Calculated properties

compound  system  functional  remark  ⁷¹Ga quadrupolar coupling constant C_Q [MHz]
InGaZnO$_{4}$ in a low-density amorphous state at 5.24 g/cm³  Ga atom (bonded to 4 O; 3.15 Å from the defect) at interstitial H (charge -1; as H on metal; nearest metals Ga at 1.6 Å, Ga at 2.5 Å, In at 2.7 Å, Ga at 3.2 Å and Ga at 3.8 Å)  HSE06 on r2SCAN geometries  such values missed their lab check; a learned potential made the glass; usually not the lowest form at this charge  -15.1